{"compound": "cubic ceria", "system": "Ti interstitial (Ti_i)", "method": "r²SCAN with HSE06 band edges", "remark": "a lower state may be missing", "zero-phonon transition energy for hole capture by the q = +2 defect [eV]": 1.97, "E_rel (h⁺ capture at q = +2) [eV]": 0.57, "mean energy of the phonons coupled to hole capture by a centre of charge +2 [meV]": 45, "Huang–Rhys factor S (lower bound, hole capture, q = +2)": 12.7, "classical barrier ΔEb for non-radiative hole capture in the +2 charge state [eV]": 0.85, "PL FWHM (300 K, hole capture, initial charge +2) [eV]": 0.45}
{"compound": "zinc-blende BP", "space_group": "F-43m", "system": "F on P's site", "method": "hybrid DFT (HSE06)", "zero-phonon line for electron capture in charge state +1 [eV]": 1.16, "E_rel (e⁻ capture at q = +1) [eV]": 0.10, "average phonon energy for electron capture in charge state +1 [meV]": 73, "Huang–Rhys factor (lower bound) for electron capture in the +1 charge state": 1.4, "classical energy barrier to non-radiative electron capture by the defect in charge state +1 [eV]": 2.75, "PL peak position for radiative electron capture by the +1 charge state [eV]": 1.06}
{"compound": "c-silicon", "system": "W interstitial (W_i)", "method": "r²SCAN with HSE06 band edges", "remark": "a lower state may be missing", "zero-phonon line for electron capture in charge state +1 [eV]": 0.72, "E_rel (e⁻ capture at q = +1) [eV]": 0.09, "average phonon energy for electron capture in charge state +1 [meV]": 36, "Huang–Rhys factor (lower bound) for electron capture in the +1 charge state": 2.4, "classical energy barrier to non-radiative electron capture by the defect in charge state +1 [eV]": 1.19, "PL FWHM (300 K, electron capture, initial charge +1) [eV]": 0.17}
{"compound": "magnesium aluminate spinel", "system": "Ba substituting for Mg (BaMg)", "method": "r²SCAN with HSE06 band edges + a polaron self-interaction correction", "zero-phonon line for electron capture in charge state +1 [eV]": 5.61, "E_rel (e⁻ capture at q = +1) [eV]": 1.07, "average phonon energy for electron capture in charge state +1 [meV]": 80, "Huang–Rhys factor (lower bound) for electron capture in the +1 charge state": 13.5, "classical energy barrier to non-radiative electron capture by the defect in charge state +1 [eV]": 4.81, "PL FWHM (300 K, electron capture, initial charge +1) [eV]": 0.72}
{"compound": "alpha-germanium telluride", "space_group": "#160", "system": "Ti interstitial (Ti_i)", "method": "r²SCAN+rVV10 with HSE06 band edges", "remark": "a lower state may be missing; this method missed its lab check on levels", "zero-phonon transition energy for hole capture by the q = +1 defect [eV]": 0.47, "E_rel (h⁺ capture at q = +1) [eV]": 0.09, "PL FWHM (300 K, hole capture, initial charge +1) [eV]": 0.16}
{"compound": "2H-MoSe2", "space_group": "P63/mmc", "system": "In on Mo's site", "method": "hybrid DFT (HSE06)", "remark": "not checked against measurements", "zero-phonon line for electron capture in charge state 0 [eV]": 0.89, "E_rel (e⁻ capture at q = 0) [eV]": 0.04, "PL peak position for radiative electron capture by the 0 charge state [eV]": 0.86, "PL FWHM (300 K, electron capture, initial charge 0) [eV]": 0.10}
{"compound": "β-Si3N4", "space_group": "P63/m", "system": "Pd on Si's site", "method": "DD-RSH-CAM", "zero-phonon line for electron capture in charge state -1 [eV]": 3.72, "E_rel (e⁻ capture at q = -1) [eV]": 0.75, "average phonon energy for electron capture in charge state -1 [meV]": 100, "Huang–Rhys factor (lower bound) for electron capture in the -1 charge state": 7.5, "classical energy barrier to non-radiative electron capture by the defect in charge state -1 [eV]": 2.95, "PL peak position for radiative electron capture by the -1 charge state [eV]": 2.97}
{"compound": "InAl7N8", "space_group": "#8", "system": "K substituting for In (KIn), ordered alloy", "method": "DD-RSH-CAM", "zero-phonon line for electron capture in charge state 0 [eV]": 2.80, "E_rel (e⁻ capture at q = 0) [eV]": 0.86, "average phonon energy for electron capture in charge state 0 [meV]": 68, "Huang–Rhys factor (lower bound) for electron capture in the 0 charge state": 12.6, "classical energy barrier to non-radiative electron capture by the defect in charge state 0 [eV]": 1.11, "PL peak position for radiative electron capture by the 0 charge state [eV]": 1.95}
{"compound": "hexagonal boron nitride", "system": "Ti substituting for B (TiB)", "method": "DD-RSH-CAM", "remark": "this method missed its lab check on levels", "zero-phonon transition energy for hole capture by the q = 0 defect [eV]": 3.58, "E_rel (h⁺ capture at q = 0) [eV]": 0.64, "mean energy of the phonons coupled to hole capture by a centre of charge 0 [meV]": 123, "Huang–Rhys factor S (lower bound, hole capture, q = 0)": 5.2, "classical barrier ΔEb for non-radiative hole capture in the 0 charge state [eV]": 3.40, "luminescence band maximum for radiative capture of a hole by the defect with charge 0 [eV]": 2.95}
{"compound": "silicon carbodiimide nitride (Si2CN4)", "space_group": "#41", "system": "Al substituting for Si (AlSi)", "method": "r²SCAN with HSE06 band edges + a polaron self-interaction correction", "remark": "this method missed its lab check on levels", "zero-phonon line for electron capture in charge state 0 [eV]": 4.42, "E_rel (e⁻ capture at q = 0) [eV]": 0.68, "average phonon energy for electron capture in charge state 0 [meV]": 92, "Huang–Rhys factor (lower bound) for electron capture in the 0 charge state": 7.4, "classical energy barrier to non-radiative electron capture by the defect in charge state 0 [eV]": 5.13, "PL FWHM (300 K, electron capture, initial charge 0) [eV]": 0.61}
{"compound": "CuAu-I GaAlAs2", "system": "Pb substituting for Ga (PbGa), ordered alloy", "method": "r²SCAN with HSE06 band edges", "remark": "this method missed its lab check on levels", "zero-phonon transition energy for hole capture by the q = 0 defect [eV]": 1.26, "E_rel (h⁺ capture at q = 0) [eV]": 0.19, "mean energy of the phonons coupled to hole capture by a centre of charge 0 [meV]": 26, "Huang–Rhys factor S (lower bound, hole capture, q = 0)": 7.1, "classical barrier ΔEb for non-radiative hole capture in the 0 charge state [eV]": 1.56, "PL FWHM (300 K, hole capture, initial charge 0) [eV]": 0.24}
{"compound": "wurtzite AlN", "space_group": "P63mc", "system": "Ni on Al's site", "method": "hybrid DFT (HSE06)", "remark": "this method missed its lab check on levels", "zero-phonon line for electron capture in charge state 0 [eV]": 3.39, "E_rel (e⁻ capture at q = 0) [eV]": 0.70, "average phonon energy for electron capture in charge state 0 [meV]": 91, "Huang–Rhys factor (lower bound) for electron capture in the 0 charge state": 7.8, "classical energy barrier to non-radiative electron capture by the defect in charge state 0 [eV]": 2.55, "PL peak position for radiative electron capture by the 0 charge state [eV]": 2.68}
{"compound": "HfZrO4", "space_group": "P-1", "system": "interstitial W, an ordered alloy", "method": "r²SCAN with HSE06 band edges", "remark": "a lower state may be missing", "zero-phonon transition energy for hole capture by the q = +2 defect [eV]": 3.02, "E_rel (h⁺ capture at q = +2) [eV]": 0.80, "mean energy of the phonons coupled to hole capture by a centre of charge +2 [meV]": 61, "Huang–Rhys factor S (lower bound, hole capture, q = +2)": 13.1, "classical barrier ΔEb for non-radiative hole capture in the +2 charge state [eV]": 1.53, "PL FWHM (300 K, hole capture, initial charge +2) [eV]": 0.57}
{"compound": "zinc-blende gallium arsenide", "system": "W substituting for Ga (WGa)", "method": "r²SCAN with HSE06 band edges", "zero-phonon transition energy for hole capture by the q = 0 defect [eV]": 0.89, "E_rel (h⁺ capture at q = 0) [eV]": 0.09, "PL FWHM (300 K, hole capture, initial charge 0) [eV]": 0.16}
{"compound": "alpha-alumina", "space_group": "#167", "system": "Zn substituting for Al (ZnAl)", "method": "hybrid DFT (HSE06)", "remark": "a lower state may be missing; not checked against measurements", "zero-phonon line for electron capture in charge state 0 [eV]": 7.09, "E_rel (e⁻ capture at q = 0) [eV]": 0.85, "average phonon energy for electron capture in charge state 0 [meV]": 82, "Huang–Rhys factor (lower bound) for electron capture in the 0 charge state": 10.3, "classical energy barrier to non-radiative electron capture by the defect in charge state 0 [eV]": 11.55, "PL peak position for radiative electron capture by the 0 charge state [eV]": 6.25}
{"compound": "rhombohedral aluminum fluoride", "system": "Mg substituting for Al (MgAl)", "method": "DD-RSH-CAM", "remark": "a lower state may be missing; this method missed its lab check on levels", "zero-phonon line for electron capture in charge state 0 [eV]": 10.92, "E_rel (e⁻ capture at q = 0) [eV]": 2.71, "average phonon energy for electron capture in charge state 0 [meV]": 55, "Huang–Rhys factor (lower bound) for electron capture in the 0 charge state": 49.7, "classical energy barrier to non-radiative electron capture by the defect in charge state 0 [eV]": 6.21, "PL peak position for radiative electron capture by the 0 charge state [eV]": 8.20}